We ran HSE06 on orthorhombic WMo (0 1 0) (Amm2) (slab thickness = 4.4 Å) and found that its calculated electronic band gap is 0.00 eV.